Sr₂ZnAl₇ (P4̄m2, #115) by r2SCAN meta-GGA → calculated VBM–CBM gap 0.00 eV
C22H26F4I2N4O2 (P-1) by r2SCAN+rVV10 → calculated VBM–CBM gap 3.28 eV
Sr₃Sc(BO₃)₃ (R3̄, #148) by HSE06 hybrid DFT → calculated VBM–CBM gap 6.67 eV
MnSeO₃ (P2₁/c, #14) by HSE06 hybrid DFT → calculated VBM–CBM gap 4.75 eV
Ba₃As₂O₆ (P1̄, #2) by HSE06 hybrid DFT → calculated VBM–CBM gap 4.58 eV
CaLa₂Y₄ (R3̄m, #166) by r2SCAN meta-GGA → calculated VBM–CBM gap 0.00 eV
Cr2XeF10 (P-1) by r2SCAN+U+rVV10 → calculated VBM–CBM gap 0.87 eV
LiMg4Ru2H13 (P63/mmc) by HSE06 hybrid DFT → calculated VBM–CBM gap 4.53 eV
LiSrB₃S₆ (Cc, #9) by HSE06 hybrid DFT → calculated VBM–CBM gap 3.92 eV
Na4Pu3WN8 (C2/m) by HSE06 hybrid DFT → calculated VBM–CBM gap 0.00 eV
defect chalcopyrite HgAl2Se4 (I-4) by HSE06 hybrid DFT → calculated VBM–CBM gap 2.41 eV
LiErSe₂ (R3̄m, #166) by r2SCAN meta-GGA (remark: 4f levels left out) → calculated VBM–CBM gap 2.04 eV
Cu2AuPS4 (I-42m) by HSE06 hybrid DFT → calculated VBM–CBM gap 1.88 eV
Ag₃Au₂Ga₃ (Cmcm, #63) by r2SCAN meta-GGA → calculated VBM–CBM gap 0.00 eV
C₈H₁₄INO₂Si (P2₁, #4) by r2SCAN+rVV10 → calculated VBM–CBM gap 2.57 eV
FrAmTe4 (P4/nbm) by HSE06 hybrid DFT → calculated VBM–CBM gap 0.29 eV
Tl₃MnSb₂Te₆ (C2/m, #12) by HSE06 hybrid DFT → calculated VBM–CBM gap 0.00 eV
Ba₂RuCuN (P4/mmm, #123) by HSE06 hybrid DFT → calculated VBM–CBM gap 0.00 eV
Rb₂AgNbTe₄ (Fddd, #70) by r2SCAN+rVV10 → calculated VBM–CBM gap 1.38 eV
K₂PaBr₆ (P2₁/c, #14) by r2SCAN+rVV10 → calculated VBM–CBM gap 1.26 eV
SrLa₂Ir₉ (R3̄m, #166) by r2SCAN meta-GGA → calculated VBM–CBM gap 0.00 eV
N-phase NaNbO₃ by HSE06 hybrid DFT → calculated VBM–CBM gap 4.30 eV [experiment: NaNbO3 (Pbcm): band gap 3.4 eV (photoconductivity)]
CsKU₂O₇ (P4/mmm, #123) by HSE06 hybrid DFT → calculated VBM–CBM gap 3.48 eV
TaMo₆ (I4/mmm, #139) by r2SCAN meta-GGA → calculated VBM–CBM gap 0.00 eV
Cd₂Ta₂O₇ (Fd3̄m, #227) by HSE06 hybrid DFT → calculated VBM–CBM gap 3.64 eV [experiment: band gap 3.35 eV]
LiHoSe₂ (R3̄m, #166) by HSE06 hybrid DFT (remark: 4f levels left out) → calculated VBM–CBM gap 2.38 eV
RbNpAu2Sb2 (P-3m1) by r2SCAN+rVV10 → calculated VBM–CBM gap 0.00 eV
YScS (P3m1, #156) by HSE06 hybrid DFT → calculated VBM–CBM gap 0.00 eV
Pm6TcO12 (R-3) by HSE06 hybrid DFT (remark: 4f levels left out) → calculated VBM–CBM gap 1.63 eV
La₄NiSn₂ (P2₁/m, #11) by r2SCAN meta-GGA → calculated VBM–CBM gap 0.00 eV
CrFeRuGe (F4̄3m, #216) by HSE06 hybrid DFT → calculated VBM–CBM gap 0.00 eV
Mn2Nb3VO12 (Pc) by HSE06 hybrid DFT → calculated VBM–CBM gap 2.37 eV